Simulation summary

Sr8O7(O2) (C2/c)
functional: r2SCAN
E_f: -2.78 eV per atom

cubic HfNi4Cu (F-43m, cubic)
functional: r2SCAN
G: 94 GPa
Young's modulus E: 245 GPa

rhombohedral La24Cu21Sb32(0001) surface (R3, rhombohedral)
functional: r2SCAN
surface energy γ: 1.04 J/m²

tetragonal Sr15PtTi16O48 (I4mm, tetragonal)
functional: r2SCAN
E_f: -3.36 eV per atom

SrSi6N8 (Imm2)
functional: HSE06
computed minimum direct band gap: 4.86 eV

hexagonal Mg3Cd4S7 (P63, hexagonal)
functional: HSE06
computed minimum direct band gap: 3.13 eV
computed electronic band gap E_g with SOC included: 3.10 eV

hexagonal Ba3Sr3Bi2N2 (P63/mmc, hexagonal)
functional: r²SCAN+rVV10
G: 32 GPa
Young's modulus E: 75 GPa

tetragonal TbMoSi(001) surface (P4/nmm, tetragonal)
functional: r2SCAN
workfunction: 2.86 eV